| Compound | Space group | Case | Method | Remark | Result |
|---|---|---|---|---|---|
| HfTiO4 | I-4m2 | +3% uniaxial strain along [001], other dimensions held | MACE-MPA-0 (machine-learned potential) | - | E(ε) − E(0) 7.374 meV per atom; applied uniaxial stress (σ > 0 for tension) 5.910 GPa |
| orthorhombic SbSI | Pnma | +1% biaxial strain in the (001) plane | PBE+D3(BJ) | - | E(ε) − E(0) 0.814 meV per atom; ⟨σ$_∥$⟩ (tension positive) 0.471 GPa |
| WMo3N2 | Imm2 | +0.8% biaxial strain in the (100) plane | PET-OMat-S (machine-learned potential) | - | E(ε) − E(0) 3.206 meV per atom; ⟨σ$_∥$⟩ (tension positive) 5.061 GPa |
| hexagonal ordered Hf$_{0.5}$Zr$_{0.5}$N | P$\bar{6}$m2 | -2.25% uniaxial strain along [1-100], other dimensions held | PET-OMAD-S (machine-learned potential) | - | E(ε) − E(0) 8.573 meV per atom; applied uniaxial stress (σ > 0 for tension) -10.80 GPa |
| tetragonal RuNiGa$_2$ | P4/mmm | +4.5% shear strain between [100] and [001] | r2SCAN | doubtful: it includes the strain energy of another functional's geometry | E(ε) − E(0) 8.738 meV per atom |
| WVS₂Te₂ | - | two-dimensional (2D) nanosheet, in-plane εxx = εyy = +3% | PET-OMat-S (machine-learned potential) | - | E(ε) − E(0) 21.59 meV per atom; avg. in-plane σ$_{2D}$ (tension > 0) 3.286 N/m |
| rhombohedral LaBiAl$_2$O$_6$ | R32 | -1% biaxial strain in the (0001) plane | r2SCAN | - | E(ε) − E(0) 3.173 meV per atom; ⟨σ$_∥$⟩ (tension positive) -4.766 GPa |
| orthorhombic TiTaSiGe | Pmmm | -1.5% biaxial strain in the (001) plane | PBEsol | - | E(ε) − E(0) 4.786 meV per atom; ⟨σ$_∥$⟩ (tension positive) -3.016 GPa |
| trigonal ordered Hf$_{0.25}$Zr$_{0.75}$Se$_2$ | P$\bar{3}$m1 | +1.6% biaxial strain in the (0001) plane | r2SCAN+rVV10 | - | E(ε) − E(0) 5.555 meV per atom; ⟨σ$_∥$⟩ (tension positive) 2.124 GPa |
| rock-salt AgCl | Fm-3m | +3% shear strain between [001] and [110] | PBEsol | - | E(ε) − E(0) 0.259 meV per atom; shearing stress 0.141 GPa |
| Al2PSb | P-4m2 | +1.2% uniaxial strain along [100] | rev-vdW-DF2 | - | E(ε) − E(0) 1.053 meV per atom; applied uniaxial stress (σ > 0 for tension) 1.132 GPa |
| delta-MoN | P6$_3$mc | +1.5% biaxial strain in the (0001) plane, other dimensions held | PET-OMat-S (machine-learned potential) | - | E(ε) − E(0) 8.971 meV per atom; ⟨σ$_∥$⟩ (tension positive) 9.171 GPa |
| monoclinic SnSiGe | Cm | -0.8% biaxial strain in the (100) plane | SevenNet-l3i5 (machine-learned potential) | - | E(ε) − E(0) 0.976 meV per atom; ⟨σ$_∥$⟩ (tension positive) -0.771 GPa |
| zinc blende InSb | F$\bar{4}$3m | -1% uniaxial strain along [001] | PBE | - | E(ε) − E(0) 0.449 meV per atom; applied uniaxial stress (σ > 0 for tension) -0.328 GPa |
| trigonal SrMn$_2$As$_2$ | P$\bar{3}$m1 | +0.8% biaxial strain in the (0001) plane | SevenNet-l3i5 (machine-learned potential) | - | E(ε) − E(0) 0.861 meV per atom; ⟨σ$_∥$⟩ (tension positive) 0.798 GPa |
| stannite-type Cu$_2$HgSnSe$_4$ | - | +1.5% shear strain between [001] and [110] | MACE-MPA-0+D3(BJ) (machine-learned potential) | - | E(ε) − E(0) 0.399 meV per atom; shearing stress 0.352 GPa |
| monoclinic ordered In$_{0.5}$Ga$_{0.5}$As$_{0.25}$Sb$_{0.75}$ | Cm | +1% biaxial strain in the (001) plane | PET-OMat-S+D3(BJ) (machine-learned potential) | - | E(ε) − E(0) 1.554 meV per atom; ⟨σ$_∥$⟩ (tension positive) 0.798 GPa |
| alpha-TiNBr | - | +1.5% biaxial strain in the (001) plane, other dimensions held | PET-OMAD-S+D3(BJ) (machine-learned potential) | - | E(ε) − E(0) 5.855 meV per atom; ⟨σ$_∥$⟩ (tension positive) 3.603 GPa |
| tetragonal NiFe | P4mm | -1.5% biaxial strain in the (001) plane, other dimensions held | PET-OMat-S (machine-learned potential) | - | E(ε) − E(0) 5.431 meV per atom; ⟨σ$_∥$⟩ (tension positive) -4.496 GPa |
| CdIn2Se4 | I-42m | +2.4% biaxial strain in the (001) plane, other dimensions held | PBEsol | - | E(ε) − E(0) 6.903 meV per atom; ⟨σ$_∥$⟩ (tension positive) 1.634 GPa |
| Sr5Si3 | I4/mcm | +1% biaxial strain in the (001) plane | PBE | - | E(ε) − E(0) 1.460 meV per atom; ⟨σ$_∥$⟩ (tension positive) 0.612 GPa |
| triclinic ordered LiAlSi$_{0.5}$Ge$_{1.5}$O$_6$ | P1 | -0.8% uniaxial strain along [100] | rigid-ion Morse (force field) | - | E(ε) − E(0) 0.320 meV per atom; applied uniaxial stress (σ > 0 for tension) -1.187 GPa |
| BaPt5 | P6/mmm | -0.75% biaxial strain in the (0001) plane | SevenNet-0 (machine-learned potential) | - | E(ε) − E(0) 1.232 meV per atom; ⟨σ$_∥$⟩ (tension positive) -1.345 GPa |
| tetragonal YSc$_2$InN$_4$ | I$\bar{4}$m2 | +2% biaxial strain in the (001) plane, other dimensions held | LDA | - | E(ε) − E(0) 13.26 meV per atom; ⟨σ$_∥$⟩ (tension positive) 8.277 GPa |
| rhombohedral Zn$_3$Ga$_2$O$_6$ | R3m | +2% biaxial strain in the (0001) plane | MACE-MPA-0 (machine-learned potential) | - | E(ε) − E(0) 7.625 meV per atom; ⟨σ$_∥$⟩ (tension positive) 5.061 GPa |
| monoclinic Ag$_3$Cu$_3$Sn$_2$ | Pm | +2% uniaxial strain along [100] | PET-OMAD-S (machine-learned potential) | - | E(ε) − E(0) 1.112 meV per atom; applied uniaxial stress (σ > 0 for tension) 1.097 GPa |
| monoclinic ordered Ga$_{1.5}$Al$_{0.5}$O$_3$ | Cm | +1% biaxial strain in the (100) plane, other dimensions held | MACE-MPA-0 (machine-learned potential) | - | E(ε) − E(0) 2.368 meV per atom; ⟨σ$_∥$⟩ (tension positive) 3.522 GPa |
| hexagonal ScInO$_3$ | P6$_3$/mmc | +3% biaxial strain in the (10-10) plane | PBEsol | doubtful | E(ε) − E(0) 14.30 meV per atom |
| monoclinic PtNi$_4$Zn$_5$ | C2/m | +1.5% uniaxial strain along [100] | PBEsol | - | E(ε) − E(0) 1.008 meV per atom; applied uniaxial stress (σ > 0 for tension) 1.790 GPa |
| monoclinic ordered Ga$_{0.5}$Al$_{0.5}$NO$_4$ | C2 | -0.8% biaxial strain in the (001) plane | SevenNet-0 (machine-learned potential) | - | E(ε) − E(0) 0.270 meV per atom; ⟨σ$_∥$⟩ (tension positive) -0.487 GPa |
| tetragonal ordered Ge$_{0.5}$Si$_{2.5}$N$_4$ | I$\bar{4}$ | -1% uniaxial strain along [110] | PBEsol | - | E(ε) − E(0) 1.126 meV per atom; applied uniaxial stress (σ > 0 for tension) -3.582 GPa |
| orthorhombic Ba$_3$ZrTi$_2$O$_9$ | Pmm2 | +2% uniaxial strain along [001] | rigid-ion Morse (force field) | doubtful | E(ε) − E(0) 3.473 meV per atom; applied uniaxial stress (σ > 0 for tension) 4.019 GPa |